First-principles data

* model SiOCH: methylated a-SiO2, 2.8 Si-CH3 nm⁻², 1.4 OH nm⁻², dicarbonyl(cyclopentadienyl)(ethyl)ruthenium adsorbed on a full inhibitor layer of (dimethylamino)trimethylsilane (bound by SiMe3(NMe2) + H* → SiC3H9* + C2H7N; 0.7 per nm²), 1.45 nm² cell: transition-state theory on r²SCAN+rVV10 (remark: not checked against measurements; one patch of a glass that a learned potential made; the slab may have a lower form; with estimated vibrations) Arrhenius activation energy of molecular desorption (250 °C) 0.51 eV, log10 of the prefactor of molecular desorption in s⁻¹ (250 °C) 17.9, log10 of the rate constant of molecular desorption in s⁻¹ (150 °C) 11.8, log10 of the rate constant of molecular desorption in s⁻¹ (250 °C) 13.0
* polar orthorhombic (Pca21) Hf0.5Zr0.5O2 with S on 3.12% of the anion sites, stress-free, one quasi-random Hf16Zr16O62S2 cell, uniform polarization reversal with the polar and spacer layers swapping roles: LDA (remark: the same calculation in r2SCAN+rVV10 missed its lab check; real films switch at far lower fields) intrinsic coercive field from the path's steepest slope (forward) 15.5 MV/cm, intrinsic coercive field from the path's steepest slope (backward) 11.6 MV/cm
* the gas-phase addition WOCl4 + N2H4 → W(NH2NH)(OH)Cl4: PW6B95-D3(BJ)//ωB97X-D3(BJ) (remark: not checked against measurements) activation enthalpy at 298 K (from separated reactants, singlet path) 36.0 kJ/mol
* methyl-terminated OSG (SiCOH) with Me/Si ≈ 0.67 (Si27C18O45H54 cell), reaction Si-O + H2 → Si-H + H-O of one molecule with one Si-O bond, at one 1.64 Å bond picked as typical, with the attacked Si bonded to 3 O and 1 C, and the leaving O to 2 Si at an angle of 134° to the bond, with the molecule beside it, before it reacts: r²SCAN+rVV10 (remark: the glass is a bond-switching model) Bader charge of the attacked Si 3.15 e, Bader charge of the leaving O -1.64 e, Bader charge of the molecule's attacking H 0.00 e, Bader charge of the transferred H 0.00 e
* α-Al2O3 (No. 167), iron at the aluminum position, neutral, 5 unpaired electrons, 1e20 defects/cm³: PBEsol (partly with r²SCAN force constants) + T-matrix and Boltzmann transport (remark: the same calculation in r2SCAN missed its lab check; leaves out scattering by the defect's spin or reorientation) lattice thermal conductivity at 300 K (perpendicular to c) 31.6 W/(m K), lattice thermal conductivity at 300 K (along c) 31.7 W/(m K)
* half-Heusler MgPdSb (No. 216), r2SCAN structure: LAK + Boltzmann transport with a constant relaxation time (remark: the same calculation in r2SCAN missed its lab check on Hall coefficients for a constant mean free path) ordinary weak-field Hall coefficient at 295 K (negative if electron-like) 1.76 ×10⁻¹⁰ m³/C
* CH2CHCH2* on Ni/Si-terminated NiSi(111), 1.16 nm² cell: rev-vdW-DF2 (remark: not checked against measurements; the surface itself rearranges; lies above a mixture of thinner and denser layers in rev-vdW-DF2) mean formation energy per adsorbate (4.3 per nm², against CH4(g) and H2(g)) 2.22 eV
* β-Si3N4(0001) with 6.0 NH2 and 6.0 NH per nm², then modified (added HCl: 2.7 per nm²), recoil ejection of NH4 from the surface, kick along the outward normal to the group NH4 as a whole, which has no covalent bonds to the surface and whose N lies 1.01 Å below the highest atom, 1.50 nm² cell at 0 K: RPBE on r²SCAN geometries (remark: not checked against measurements; it's an ion on the surface but leaves neutral, so this includes moving an electron) frozen-atom removal energy (to take neutral NH4 far away with every atom frozen) 4.99 eV
* hydrogen interstitial (H_i) in amorphous In-Ga oxide with In:Ga = 1:1: HSE06 (relaxed in HSE06) + transition-state theory with r²SCAN prefactors (remark: a learned potential made the glass; the activation energy is too high, to judge by measurements) standard deviation over samples of the activation energy of the defect's diffusivity (charge +1, 100 to 400 °C) 0.12 eV
* process e⁻ + Pt(PF3)3 → Pt(PF3)2 + PF3⁻ (dissociative attachment, gas phase): ωB97M-V//ωB97X-D3(BJ) (remark: not checked against measurements) thermochemical threshold energy at 0 K 1.73 eV
* the reaction SiHCH3* → CH3* + SiH* on Si/Ti-terminated C54-TiSi2(131) (axes a < b < c): rev-vdW-DF2 (remark: not checked against measurements) reaction energy (each species adsorbed separately) 0.22 eV
* 4H-SiC, missing silicon atom adjacent to chlorine at the carbon position, 4H polytype, charge 0, spin 1/2, on the hexagonal site of C and the quasi-cubic site of Si, about C1 symmetry, nucleus: C with 3 Si at 1.79 to 1.80 Å, 3.37 Å from the atom with the most spin: r²SCAN on HSE06 geometries net spin on the atom (in its Voronoi cell) 0.151 electrons
* NH2* on the Mo/N-terminated β-Mo2N(001) surface: rev-vdW-DF2 net Bader charge on the adsorbate -0.49 e, work function change on adsorption (one adsorbate per 1.08 nm²) -0.23 eV, highest harmonic wavenumber of the adsorbate 3441 cm-1
* tetragonal (P4mm) PbZr0.5Ti0.5O3(001) sandwiched between short-circuited Cu(001) electrodes, 17 cation planes thick, ending in (Zr,Ti)O2, ordered alloy, fcc Cu strained to fit the film, abrupt single-domain model: r²SCAN+rVV10 (remark: not checked against measurements) out-of-plane electric field in the film (negative if it opposes the polarization) -3.2 MV/cm
* amorphous In-Zn oxide (In:Zn = 1:1), O atom (neighbours In at 2.11 Å (which has 4 O), In at 2.17 Å (5 O), In at 2.21 Å (6 O), In at 2.53 Å (4 O); 3.21 Å from the defect) at an O vacancy (charge +1; the missing O was bonded to 3 In and 1 Zn; nearest metals In at 2.1 Å, In at 2.5 Å, Zn at 2.6 Å, In at 2.9 Å and Zn at 3.4 Å): LAK on r²SCAN geometries (remark: not checked against measurements; a learned potential made the glass; it may ionize in a larger cell; this form is never the stable one in HSE06) isotropic ¹⁷O hyperfine coupling -103 MHz, principal ¹⁷O hyperfine value (smallest in size) -92.0 MHz, principal ¹⁷O hyperfine value (middle in size) -92.0 MHz, principal ¹⁷O hyperfine value (largest in size) -125 MHz
* Ti at the (10-12)[1-210] symmetric tilt grain boundary in hcp Ru, substituting for Ru, 1.46 solute atoms per nm²: PBEsol + Landauer transport (remark: the same calculation in r2SCAN missed its lab check on pure metals' clean boundaries; may not be converged) specific resistance added to the clean boundary's 0.018 fΩ m², specific resistance 0.562 fΩ m², mean electron reflection probability 49.4 %, Landauer conductance per area 0.8777 ×10¹⁵ S/m²